Simulation summary

| Formula | Space group | Case | Functional | Remark | Result |
|---|---|---|---|---|---|
| trigonal TaWSSe3 | P3m1, no. 156 | - | rVV10 | - | average DOS within approximately ±0.2 eV of the Fermi level 0.495 states/eV per atom; GH 28.54 GPa; isotropic Young's modulus in the Voigt–Reuss–Hill (VRH) scheme 72.21 GPa; elastic tensor component C11 167.9 GPa; elastic tensor component C12 45.65 GPa; elastic tensor component C13 12.60 GPa |
| orthorhombic VNi2 | Cmcm, no. 63 | - | DFT-r2SCAN | - | average DOS within approximately ±0.2 eV of the Fermi level 0.684 states/eV per atom; spin polarisation in the vicinity of the Fermi level 0.24 %; GH 86.23 GPa; isotropic Young's modulus in the Voigt–Reuss–Hill (VRH) scheme 229.8 GPa; maximum local spin moment 0.510 Bohr magnetons; Poisson's ratio (Hill) 0.333 |
| tetragonal WPd3In2 | P4/mmm, no. 123 | - | DFT (LDA) | - | average DOS within approximately ±0.2 eV of the Fermi level 0.553 states/eV per atom |
| orthorhombic Sr2Ru4Ge2AsP | Amm2, no. 38 | +2% biaxial strain in the (100) plane, other dimensions held | r2SCAN+rVV10 | doubtful | average DOS within approximately ±0.2 eV of the Fermi level 0.434 states/eV per atom |
| rhombohedral Ca2RhAl3 | R-3m, no. 166 | - | TM | - | average DOS within approximately ±0.2 eV of the Fermi level 0.494 states/eV per atom |
| Hf2TiRh | P4/mmm | on the lattice of Hf2MnRh | DFT-r2SCAN | - | average DOS within approximately ±0.2 eV of the Fermi level 1.084 states/eV per atom; average Fermi velocity 3.187 10⁵ m/s |
| tetragonal ZrNi2Si2 | I4/mmm, no. 139 | at 7.5 GPa | DFT-PBEsol | - | average DOS within approximately ±0.2 eV of the Fermi level 0.581 states/eV per atom; GH 98.13 GPa; isotropic Young's modulus in the Voigt–Reuss–Hill (VRH) scheme 255.9 GPa; elastic tensor component C11 313.6 GPa; elastic tensor component C12 143.2 GPa; elastic tensor component C13 178.7 GPa |
| hexagonal V4GaAlN2 | P-6m2, no. 187 | - | DFT-r2SCAN | - | average DOS within approximately ±0.2 eV of the Fermi level 0.706 states/eV per atom |
| orthorhombic BaCaAg2Sn2 | Imm2, no. 44 | -0.75% biaxial strain in the (100) plane | r2SCAN+SOC | - | average DOS within approximately ±0.2 eV of the Fermi level 0.269 states/eV per atom; energy relative to the unstrained structure 0.762 meV/atom; mean in-plane normal stress in the tension-positive convention -0.594 GPa |
| orthorhombic FeNi4 | Immm, no. 71 | +3% biaxial strain in the (100) plane | r2SCAN+SOC | - | average DOS within approximately ±0.2 eV of the Fermi level 0.957 states/eV per atom; maximum local spin moment 3.057 Bohr magnetons; largest absolute orbital contribution to an atom's magnetic moment 0.058 Bohr magnetons |
| monoclinic SbTe2 | C2/m, no. 12 | - | DFT-r2SCAN | - | average DOS within approximately ±0.2 eV of the Fermi level 0.445 states/eV per atom |
| tetragonal LaRu2Ge2 | I4/mmm, no. 139 | - | DFT-HSE06 | - | average DOS within approximately ±0.2 eV of the Fermi level 0.331 states/eV per atom |
| tetragonal V3S2 | I4/mmm, no. 139 | - | rev-vdW-DF2 | - | average DOS within approximately ±0.2 eV of the Fermi level 0.668 states/eV per atom |
| rhombohedral BaPdZnIn | R3m, no. 160 | on the lattice of BaAuZnIn | DFT-PBEsol | - | average DOS within approximately ±0.2 eV of the Fermi level 0.588 states/eV per atom; average Fermi velocity 4.569 10⁵ m/s |
| tetragonal CaYPt2 | P4/mmm, no. 123 | - | OFR2 | - | average DOS within approximately ±0.2 eV of the Fermi level 0.422 states/eV per atom; average Fermi velocity 7.018 10⁵ m/s |
| monoclinic AgIn4Sb | C2/m, no. 12 | - | DFT-PBEsol | - | average DOS within approximately ±0.2 eV of the Fermi level 0.450 states/eV per atom; unscreened plasma energy averaged over polarisation directions 7.499 eV; orientationally averaged ρλ figure of merit 9.688 10⁻¹⁶ Ω m² |
| orthorhombic TiW2Ru | Immm, no. 71 | - | DFT-r2SCAN | - | average DOS within approximately ±0.2 eV of the Fermi level 0.554 states/eV per atom; average Fermi velocity 5.483 10⁵ m/s; unscreened plasma energy averaged over polarisation directions 5.737 eV; orientationally averaged ρλ figure of merit 9.703 10⁻¹⁶ Ω m² |
| monoclinic Ba2MgIn3 | Cm, no. 8 | +1.5% biaxial strain in the (001) plane | DFT-PBEsol | - | average DOS within approximately ±0.2 eV of the Fermi level 0.579 states/eV per atom; energy relative to the unstrained structure 3.159 meV/atom; mean in-plane normal stress in the tension-positive convention 1.006 GPa |
| Co3Si | Pm-3m | - | DFT-HSE06 | - | average DOS within approximately ±0.2 eV of the Fermi level 0.274 states/eV per atom; spin polarisation in the vicinity of the Fermi level -5.82 %; maximum local spin moment 1.776 Bohr magnetons |
| trigonal Zr3SSe3Te2 | P3m1, no. 156 | - | HSE12s+SOC | - | average DOS within approximately ±0.2 eV of the Fermi level 0.149 states/eV per atom |
| tetragonal LaZn2HgSi | I4mm, no. 107 | - | DFT (LDA) | - | average DOS within approximately ±0.2 eV of the Fermi level 0.264 states/eV per atom |
| CoNiW2As4 | P-3m1 | on the lattice of CoNiW2P4 | r2SCAN+rVV10 | - | average DOS within approximately ±0.2 eV of the Fermi level 0.282 states/eV per atom |
| cubic MgPd2Cd | Fm-3m, no. 225 | on the lattice of MgPd2Cu | MVS | - | average DOS within approximately ±0.2 eV of the Fermi level 0.355 states/eV per atom; average Fermi velocity 8.797 10⁵ m/s |
| hexagonal LaCuTe | P-6m2, no. 187 | - | rev-vdW-DF2 | - | average DOS within approximately ±0.2 eV of the Fermi level 0.207 states/eV per atom |
| cubic MoNiAl2 | Fm-3m, no. 225 | - | BEEF-vdW | - | average DOS within approximately ±0.2 eV of the Fermi level 0.886 states/eV per atom; average Fermi velocity 3.863 10⁵ m/s; unscreened plasma energy averaged over polarisation directions 5.495 eV; orientationally averaged ρλ figure of merit 7.207 10⁻¹⁶ Ω m² |
| orthorhombic Ga2AlP2Bi | Imm2, no. 44 | - | PBEsol+D3(BJ) | - | average DOS within approximately ±0.2 eV of the Fermi level 0.021 states/eV per atom |
| rhombohedral BaZrP2 | R-3m, no. 166 | - | DFT-HSE06 | - | average DOS within approximately ±0.2 eV of the Fermi level 0.100 states/eV per atom |
| Ca4MgAg | P4/mmm | - | DFT-r2SCAN | - | average DOS within approximately ±0.2 eV of the Fermi level 0.906 states/eV per atom; unscreened plasma energy averaged over polarisation directions 4.543 eV; unscreened plasma energy in the basal plane 4.637 eV; intraband plasma frequency ωp (E ∥ c) 4.348 eV; orientationally averaged ρλ figure of merit 14.61 10⁻¹⁶ Ω m²; basal-plane ρλ 13.86 10⁻¹⁶ Ω m² |
| monoclinic Bi3GaP4 | Pm, no. 6 | - | DFT-PBEsol | - | average DOS within approximately ±0.2 eV of the Fermi level 0.265 states/eV per atom |
| tetragonal Ru2Ga3 | I4/mmm, no. 139 | on the lattice of Ru2Al3 | r2SCAN+D3(BJ) | - | average DOS within approximately ±0.2 eV of the Fermi level 0.370 states/eV per atom |
| LaPt3 | Pm-3m | on the lattice of LaSn3 | DFT-r2SCAN | - | average DOS within approximately ±0.2 eV of the Fermi level 0.757 states/eV per atom; unscreened plasma energy averaged over polarisation directions 3.884 eV; orientationally averaged ρλ figure of merit 21.38 10⁻¹⁶ Ω m² |
| RuRh | Pmmn | - | DFT-PBEsol | - | average DOS within approximately ±0.2 eV of the Fermi level 1.023 states/eV per atom; average Fermi velocity 4.959 10⁵ m/s; unscreened plasma energy averaged over polarisation directions 8.548 eV; orientationally averaged ρλ figure of merit 4.263 10⁻¹⁶ Ω m² |